Calculated properties

Formula  Space group  Functional  Result  experiment
schafarzikite-type MgSb2O4  -  r²SCAN  density 5.11 g/cm3; signed distance to the hull of all other phases (positive above) -53 meV atom⁻¹; E_coh 4.51 eV/atom  density = 5.09 g/cm³
orthorhombic TaNbVIr3Ge3  Imm2  r²SCAN  density 11.91 g/cm3; signed distance to the hull of all other phases (positive above) 10 meV atom⁻¹; E_coh 6.44 eV/atom  -
Cu3Ge15O26  Pm  r²SCAN  density 6.28 g/cm3; signed distance to the hull of all other phases (positive above) 49 meV atom⁻¹; E_coh 4.83 eV/atom; electronic density of states at the Fermi level N(EF) 0.06 per eV per atom  -
triclinic Rb9In4As7  P-1  r2SCAN+rVV10  density 4.21 g/cm3; signed distance to the hull of all other phases (positive above) 23 meV atom⁻¹; E_coh 2.54 eV/atom  -
monoclinic Ba3LaZr2Ti2N8  Pm  r2SCAN+rVV10  density 5.96 g/cm3; signed distance to the hull of all other phases (positive above) 38 meV atom⁻¹; E_coh 6.06 eV/atom; electronic density of states at the Fermi level N(EF) 0.21 per eV per atom  -
monoclinic PbCu2MgSnTe4  Cm  r2SCAN+rVV10  density 6.60 g/cm3; E_coh 3.30 eV/atom  -
tetragonal Ca5AsS4  I4/m  r2SCAN+rVV10  density 2.84 g/cm3; signed distance to the hull of all other phases (positive above) 127 meV atom⁻¹; E_coh 4.76 eV/atom; electronic density of states at the Fermi level N(EF) 0.43 per eV per atom  -
cubic Ir3In3Ge4  Im-3m  r²SCAN  density 10.91 g/cm3; signed distance to the hull of all other phases (positive above) -57 meV atom⁻¹; E_coh 4.73 eV/atom; electronic density of states at the Fermi level N(EF) 0.31 per eV per atom  -
tetragonal Ba7Bi8O24  P-4m2  r²SCAN  density 7.77 g/cm3; signed distance to the hull of all other phases (positive above) 9 meV atom⁻¹; E_coh 4.45 eV/atom; electronic density of states at the Fermi level N(EF) 0.12 per eV per atom  -
hexagonal Nb4As3Se  P-6m2  PBEsol  density 8.17 g/cm3; signed distance to the hull of all other phases (positive above) 26 meV atom⁻¹; electronic density of states at the Fermi level N(EF) 0.40 per eV per atom  -
orthorhombic Mo3B4  Immm  PBEsol  density 8.28 g/cm3; signed distance to the hull of all other phases (positive above) 47 meV atom⁻¹; electronic density of states at the Fermi level N(EF) 0.45 per eV per atom  -
orthorhombic Ba3MgGeN4  Pnna  r²SCAN  density 5.63 g/cm3; signed distance to the hull of all other phases (positive above) -25 meV atom⁻¹; E_coh 4.20 eV/atom  -
rhombohedral SnBi8Se  R-3m  r2SCAN+rVV10  density 9.65 g/cm3; signed distance to the hull of all other phases (positive above) 96 meV atom⁻¹; E_coh 2.65 eV/atom; electronic density of states at the Fermi level N(EF) 0.12 per eV per atom  -
rhombohedral Y4BiPdSe3  R3m  r2SCAN+rVV10  density 6.90 g/cm3; signed distance to the hull of all other phases (positive above) 141 meV atom⁻¹; E_coh 5.19 eV/atom; electronic density of states at the Fermi level N(EF) 0.48 per eV per atom  -
hexagonal VGe2  P6_222  r²SCAN  density 7.51 g/cm3; signed distance to the hull of all other phases (positive above) 94 meV atom⁻¹; E_coh 4.26 eV/atom; electronic density of states at the Fermi level N(EF) 0.38 per eV per atom  -
orthorhombic RhSn3  Cmce  r2SCAN+rVV10  density 8.84 g/cm3; signed distance to the hull of all other phases (positive above) 17 meV atom⁻¹; E_coh 4.37 eV/atom; electronic density of states at the Fermi level N(EF) 0.28 per eV per atom  -
Hg3Cd5As4Br4  P2/m  r2SCAN+rVV10  density 6.39 g/cm3; signed distance to the hull of all other phases (positive above) 28 meV atom⁻¹  -
tetragonal ScZr4N5  I4/m  r²SCAN  density 6.69 g/cm3; signed distance to the hull of all other phases (positive above) 5 meV atom⁻¹; E_coh 7.08 eV/atom; electronic density of states at the Fermi level N(EF) 0.29 per eV per atom  -
monoclinic YScBr4Cl2  C2/m  r2SCAN+rVV10  density 3.59 g/cm3; E_coh 4.33 eV/atom  -
monoclinic In4SeS3  Pm  r2SCAN+rVV10  density 5.40 g/cm3; signed distance to the hull of all other phases (positive above) 8 meV atom⁻¹; E_coh 3.50 eV/atom  -
trigonal BaMg3BiSb2Te  P-3m1  optB86b-vdW  density 4.94 g/cm3; signed distance to the hull of all other phases (positive above) 46 meV atom⁻¹  -
orthorhombic CsCuScTe3  Cmcm  optB86b-vdW  density 5.45 g/cm3; signed distance to the hull of all other phases (positive above) 5 meV atom⁻¹; electronic density of states at the Fermi level N(EF) 0.40 per eV per atom  -
tetragonal Zr2OsPtSb2  P-4m2  r²SCAN  density 10.48 g/cm3; signed distance to the hull of all other phases (positive above) -139 meV atom⁻¹; E_coh 5.98 eV/atom  -
tetragonal AlV2O4  I4_1/amd  r2SCAN+U  density 4.53 g/cm3; electronic density of states at the Fermi level N(EF) 0.116 per eV per atom  -
monoclinic Mg9HfV3O14  Pm  r2SCAN+U  density 4.78 g/cm3; signed distance to the hull of all other phases (positive above) 38 meV atom⁻¹  -
MgCd2P2  P-3m1  r2SCAN+rVV10  density 5.08 g/cm3; E_coh 2.62 eV/atom  -
trigonal B2O3  P3_121  r²SCAN  density 1.14 g/cm3; signed distance to the hull of all other phases (positive above) 42 meV atom⁻¹; E_coh 6.68 eV/atom  B2O3 (amorphous): density = 1.84 g/cm³ (glass, relative density); B2O3 (phase not stated): cohesive energy = 6.18 eV per atom
orthorhombic HfGe  Cmcm  r²SCAN  density 11.54 g/cm3; signed distance to the hull of all other phases (positive above) 23 meV atom⁻¹; E_coh 5.83 eV/atom; electronic density of states at the Fermi level N(EF) 0.30 per eV per atom  -
Sc5Ta2B12  Immm  r²SCAN  density 6.12 g/cm3; E_coh 6.70 eV/atom; electronic density of states at the Fermi level N(EF) 0.256 per eV per atom  -
MgAl2GeSe2  I-4m2  r2SCAN+rVV10  density 3.50 g/cm3; signed distance to the hull of all other phases (positive above) 40 meV atom⁻¹; E_coh 3.87 eV/atom  -
orthorhombic Hg2Be3Se3  Pmm2  r2SCAN+rVV10  density 6.76 g/cm3; E_coh 3.29 eV/atom; electronic density of states at the Fermi level N(EF) 0.05 per eV per atom  -
half-Heusler ScPtSb  F-43m  r²SCAN  density 9.38 g/cm3; signed distance to the hull of all other phases (positive above) -265 meV atom⁻¹; E_coh 5.39 eV/atom  -